compound, case, theory, remark, N↑ − N↓ in the atom's Voronoi cell [electrons]
baddeleyite-type HfO2, "Mg_{Hf}–N_{O} complex, charge +2, spin 1/2, on the O site with 3 Hf at a mean 2.08 Å, about C1 symmetry, nucleus: Hf with 6 O at 2.00 to 2.26 Å and 1 N at 2.61 Å, 2.61 Å from the atom with the most spin", r²SCAN on HSE06 geometries, -, 0.023
bixbyite In2O3, "Mg_{In}, charge 0, spin 1/2, on the In site with 6 O at a mean 2.19 Å, about C2 symmetry, nucleus: Mg with 6 O at 2.09 to 2.17 Å, part of the defect, 2.09 Å from the atom with the most spin", r²SCAN on HSE06 geometries, "a lower, rearranged state exists", -0.007